PET-OMat-S (machine-learned potential) predicts that the (0001) surface of hcp Cu (P63/mmc) (6.2 Å film) has a surface energy σ of 1.41 J/m^2. In experiments on Cu (Fm-3m), the mean surface energy is 1.7 J/m² (solid-vapor).

r²SCAN+D3(BJ)-ATM gives the (110) facet of BSbO4 (I41/amd, #141) (t_film = 6.7 Å) a surface energy σ of 1.54 J/m^2.

DFT (PBE) gives the (110) facet of MgAgAs-type HfNiSn (t_film = 8.6 Å) a surface energy σ of 1.88 J/m^2.

PBE+U predicts that the (10-10) facet of hexagonal ZnSe (t_film = 10.3 Å) (remark: doubtful: it includes the strain energy of another functional's geometry) has a surface energy σ of 0.31 J/m^2. Experiment gives ZnSe (F-43m) a surface energy of 0.6 J/m² ((110) face, fracture energy, fracture experiments).

PBE+D3(BJ) predicts that the (111) facet of cuprite-type Ag2O (t_film = 8.1 Å) (remark: doubtful: it includes the strain energy of another functional's geometry) has a surface energy σ of 0.75 J/m^2.

rVV10 predicts that the (111) facet of AuCu3-type YIn3 (Pm-3m, #221) (t_film = 5.3 Å) (remark: doubtful: it includes the strain energy of another functional's geometry) has a surface energy σ of 0.86 J/m^2.

DFT (PBE) predicts that the (010) facet of Nb2WMo2 (Fmm2, #42) (t_film = 6.8 Å) has a surface energy σ of 2.71 J/m^2.

revPBE+D3(BJ) gives the (111) facet of LuIn3 (Pm-3m, #221) (t_film = 10.4 Å) (remark: doubtful: it includes the strain energy of another functional's geometry) a surface energy σ of 1.14 J/m^2.

PET-OMAD-S (machine-learned potential) predicts that the (100) surface of InGa2As3 (I-4m2) (6.2 Å film) has a surface energy σ of 0.61 J/m^2.

DFT (PBEsol) gives the (100) facet of ZrNiSi2 (Pmn21, #31) (t_film = 5.8 Å) a surface energy σ of 1.67 J/m^2.

SevenNet-0 (machine-learned potential) predicts that the (100) facet of Co3Pd (Imm2, #44) (t_film = 5.1 Å) has a surface energy σ of 2.25 J/m^2.

DFT (PBE) gives the (010) facet of ZrNb2 (Fmmm, #69) (t_film = 19.7 Å) a surface energy σ of 1.72 J/m^2.

DFT (PBE) predicts that the (11-20) facet of L11 PtPd (t_film = 5.6 Å) has a surface energy σ of 1.80 J/m^2.

PET-OMat-S (machine-learned potential) predicts that the (11-20) surface of GaAlNAs (R3m) (3.5 Å film) has a surface energy σ of 0.13 J/m^2.

DFT (PBE) predicts that the (11-20) facet of RbLuSe2 (R-3m, #166) (t_film = 6.2 Å) has a surface energy σ of 0.56 J/m^2.

PET-OMAD-S (machine-learned potential) predicts that the (001) facet of rock-salt InTe (t_film = 15.4 Å) has a surface energy σ of 0.22 J/m^2.

PET-OMAD-S (machine-learned potential) gives the (010) facet of Ta2O5 (Cmmm, #65) (t_film = 13.0 Å) a surface energy σ of 0.76 J/m^2.

SevenNet-l3i5 (machine-learned potential) gives the (001) facet of body-centered cubic Mo (t_film = 7.8 Å) a surface energy σ of 3.52 J/m^2. In experiments on Mo (Im-3m), the mean surface energy is 1.96 J/m² (solid-vapor, at the melting point).

r²SCAN+rVV10 gives the (110) surface of B2 ScAg (Pm-3m) (12.0 Å film) (remark: doubtful: it includes the strain energy of another functional's geometry) a surface energy σ of 1.41 J/m^2.

DFT-LDA gives the (100) facet of ordered PtGe0.5Si0.5 (Pmn21, #31) (t_film = 7.3 Å) (remark: doubtful: it includes the strain energy of another functional's geometry) a surface energy σ of 1.70 J/m^2.

DFT (PBE) gives the (10-11) surface of Pd2Cu3 (R-3m) (4.7 Å film) a surface energy σ of 1.58 J/m^2.

SevenNet-l3i5 (machine-learned potential) gives the (11-20) facet of CoRu (R-3m, #166) (t_film = 6.4 Å) a surface energy σ of 2.78 J/m^2.

r2SCAN meta-GGA predicts that the (010) facet of monoclinic HfO2 (t_film = 10.4 Å) (remark: doubtful: it includes the strain energy of another functional's geometry) has a surface energy σ of 2.83 J/m^2.

PET-OMAD-S (machine-learned potential) predicts that the (11-20) surface of CaZn2As2 (P-3m1) (8.4 Å film) has a surface energy σ of 0.71 J/m^2.

DFT (PBEsol) gives the (110) facet of ordered Cs0.5K0.5F (P4/mmm, #123) (t_film = 11.4 Å) a surface energy σ of 0.09 J/m^2.

PET-OMAD-S+D3(BJ) (machine-learned potential) predicts that the (100) facet of ordered GaP0.4As0.6 (Imm2, #44) (t_film = 5.9 Å) has a surface energy σ of 1.04 J/m^2.

DFT (PBE) gives the (10-10) surface of hcp Hf (P63/mmc) (8.2 Å film) (remark: doubtful: it includes the strain energy of another functional's geometry) a surface energy σ of 1.85 J/m^2.

PBE+D3(BJ) gives the (10-10) facet of hexagonal ZnS (t_film = 9.8 Å) (remark: doubtful: it includes the strain energy of another functional's geometry) a surface energy σ of 0.64 J/m^2.

DFT-LDA predicts that the (11-20) facet of ordered Sc0.5Ga0.5N (R-3m, #166) (t_film = 6.2 Å) (remark: doubtful: it includes the strain energy of another functional's geometry) has a surface energy σ of 2.30 J/m^2.

SevenNet-0 (machine-learned potential) gives the (100) facet of orthorhombic TaNi3 (t_film = 8.5 Å) a surface energy σ of 1.78 J/m^2.

r2SCAN meta-GGA predicts that the (010) facet of ordered Pt2Ge0.5Si0.5 (C2/m, #12) (t_film = 8.0 Å) (remark: doubtful: it includes the strain energy of another functional's geometry) has a surface energy σ of 1.59 J/m^2.

MACE-MPA-0 (machine-learned potential) gives the (010) facet of monoclinic ZrO2 (t_film = 10.5 Å) a surface energy σ of 2.12 J/m^2. As measured, ZrO2 (monoclinic, P21/c) has a mean surface energy of 3.4 J/m² (surface enthalpy, anhydrous surface, averaged over facets, calorimetry on nanoparticles).